DFT results

Q: What does TPSS give for AlMn in Pm-3m ((111) plane strained biaxially by +1%)?
A: The density of states within about 0.2 eV of the Fermi level is 0.661 states/eV per atom, the mean Fermi velocity is 4.504 10⁵ m/s, the spin polarisation near the Fermi level is -42.41 % and the largest spin moment on one atom is 3.119 μB.
In experiments on unstrained AlMn (τ, P4/mmm), the ordered moment is 1.94 μB (for Mn).

Q: What does LDA give for GaNb5 in P2/m ([100] axis strained uniaxially by +1.5%)?
A: The density of states within about 0.2 eV of the Fermi level is 0.875 states/eV per atom.

Q: What does r²SCAN+D3(BJ) give for Zr3S4Te2 in P3m1 ((0001) plane strained biaxially by -1%)?
A: The density of states within about 0.2 eV of the Fermi level is 0.228 states/eV per atom, the energy relative to the unstrained cell is 2.126 meV/atom and the mean in-plane stress, positive in tension is -1.415 GPa.

Task: estimate the AM05 result for Ga2Ni3Mn in P-3m1.
Answer: density of states within about 0.2 eV of the Fermi level 0.598 states/eV per atom, spin polarisation near the Fermi level -24.52 % and largest spin moment on one atom 3.332 μB

Task: estimate the PBEsol result for HfYN2 in R-3m.
Answer: density of states within about 0.2 eV of the Fermi level 0.217 states/eV per atom, mean Fermi velocity 8.965 10⁵ m/s, shear modulus (Hill average) 164.6 GPa, Young's modulus (Hill average) 397.1 GPa, elastic constant C11 434.2 GPa and elastic constant C12 108.8 GPa

Task: estimate the vdW-DF2 result for PdPtTa2 in Amm2 (with the lattice vectors of Zr2PtPd).
Answer: density of states within about 0.2 eV of the Fermi level 1.542 states/eV per atom and mean Fermi velocity 2.035 10⁵ m/s

Task: estimate the HSE06 result for AlTiAu2 in Fm-3m (with the lattice vectors of Zr2TiAl).
Answer: density of states within about 0.2 eV of the Fermi level 0.437 states/eV per atom and mean Fermi velocity 5.469 10⁵ m/s

Q: What does SCAN give for AlCo2Ge2 in P-3m1 ((0001) biaxial strain, ε∥ = +2%, ε⊥ = 0)?
A: The density of states within about 0.2 eV of the Fermi level is 0.366 states/eV per atom.